Simulation summary

According to r2SCAN, Rh2AcSi (Cmcm, no. 63) has a first-neighbor distance r(Rh–Si) of 2.41 Å and a first-neighbor distance r(Ac–Rh) of 3.07 Å. At the r2SCAN+U level, AgMn2PaO6 (R3) shows a first-neighbor distance r(Mn–O) of 1.92 Å, a first-neighbor distance r(Pa–O) of 2.19 Å and a first-neighbor distance r(Ag–O) of 2.34 Å.